Calculated properties

isolated slab of 6 cation layers cut parallel to the (001) plane of β-Ga2O3 (space group C2/m), indexed on a 12.2 × 3.0 × 5.8 Å cell, 2×1 cell, with 5 H2O taken up on each face per 37 Å² cell | one-shot HSE06 on r2SCAN+rVV10 orbitals and geometries (remark: this method missed its lab check; some molecules are loosely bound and turn easily; sensitive to the arrangement of H; the k-mesh can miss a band edge) | ionization energy (IE) from the bulk VBM to the mean vacuum level of the two faces: 9.09 eV
H-covered Si(110), reaction GaCH3(g) + H* → GaH(CH3)* (insertion in a surface bond) at a surface Si atom, 1.25 nm² cell | transition-state theory on HSE06-D3(BJ)//r2SCAN+rVV10 with a CCSD(T) cluster correction (remark: not checked against measurements) | base-10 logarithm of the forward reaction rate (s⁻¹ per vacant site) for the gaseous reactant at 1 Torr and 400 °C: -1.1 | base-10 logarithm of the forward reaction rate (s⁻¹ per vacant site) for the gaseous reactant at 1 Torr and 600 °C: -0.3 | base-10 logarithm of the forward reaction rate (s⁻¹ per vacant site) for the gaseous reactant at 1 Torr and 800 °C: 0.3 | base-10 logarithm of the forward reaction rate (s⁻¹ per vacant site) for the gaseous reactant at 1 Torr and 1000 °C: 0.7 | base-10 log of the elementary-step rate constant, in s⁻¹, from the adsorbed initial state at 400 °C: 6.2 | base-10 log of the elementary-step rate constant, in s⁻¹, from the adsorbed initial state at 600 °C: 7.5
wurtzite Al0.83Sc0.17N with compensating vacancies on 2.08% of the cation sites and compensating vacancies on 2.08% of the N sites, stress-free, one quasi-random Al39Sc8N47 cell | r2SCAN+rVV10 (remark: the same calculation in HSE06 missed its lab check) | computed band gap (counting any defect levels): 1.34 eV
bare Cu(111) slab, N atom (bonded to 3 C, and to Cu of the surface) of intact adsorbed NMe3, coverage 1.14 per nm² | RPBE ΔSCF on r2SCAN+rVV10 geometries (remark: not checked against measurements) | core-level N 1s binding-energy shift (relative to N bonded to 3 C in gaseous NMe3, after adding the adsorbate-free surface's work function): -0.12 eV
α-cristobalite SiO2(101) with 4.9 single silanols per nm², band of the Si-O stretch of OH bonded to Si (mixed with the bend of OH bonded to Si; motion of the slab's own bonds; 4 modes per cell) at the reacting site before the step O-H* + GaMe3 → O-GaMe2* + CH4, 1.6 nm² cell | r2SCAN+rVV10 (remark: not checked against measurements) | absolute IR intensity A per cell (E-field perpendicular to the surface): 370 km/mol
wurtzite AlN with Ca on 12.5% of the cation sites and Zr on 12.5% of the cation sites, stress-free, one quasi-random Al36Ca6Zr6N48 cell, lowest unconstrained path found for polarization reversal in 48 formula units | r2SCAN (remark: not checked against measurements) | polarization reversal barrier: 51.3 meV per formula unit
gaseous Sb(CF3)Cl2, name: dichloro(trifluoromethyl)antimony | ωB97M-V without VV10//ωB97X-D3(BJ) (remark: not checked against measurements) | average static electronic dipole polarizability: 12.5 Å³
AlN (P63mc), recoiling Al atom, wurtzite structure, bonded to 4 N, 192-atom cell at 0 K, kicked about 3° off [11-20], 33° from pointing at a bonded neighbour, on a line that passes 0.2 Å from the Al atom 3.1 Å ahead, one trajectory after a recoil of 61.6 eV | r2SCAN molecular dynamics | PKA kinetic energy at t = 3.22 fs: 54.84 eV | PKA kinetic energy at t = 4.87 fs: 46.08 eV | PKA kinetic energy at t = 7.24 fs: 36.70 eV | PKA kinetic energy at t = 10.62 fs: 23.42 eV | PKA kinetic energy at t = 16.82 fs: 10.81 eV | PKA kinetic energy at t = 24.48 fs: 8.16 eV